First-principles data

Formula	Symmetry	Method	Volume [Å^3/atom]
SrNb2F11	No. 72	DFT-r2SCAN	15.4
Rb2CuZnF6	No. 47	r²SCAN+U	13.8